Simulation summary

Within r2SCAN meta-GGA, Zn5AuCu2 (space group I4/mmm) (on the lattice of Pd5AuCu2) (remark: doubtful) is found to have a ρ(300 K) of 7 micro-ohm cm.
Within GGA-PBEsol, ordered Ba0.75Ca0.25 (space group I4/mmm) (constrained to the Ba3Sr lattice) (remark: doubtful) is found to have a ρ(300 K) of 111 micro-ohm cm.
CuIn3Ni (space group P3m1) was studied in GGA-PBEsol, where its ρ(300 K) equals 7 micro-ohm cm.
Within r2SCAN meta-GGA, LaCuO3 (space group R-3c) (-2.4% uniaxial strain along [0001]) is found to have a ρ(300 K) of 28 micro-ohm cm.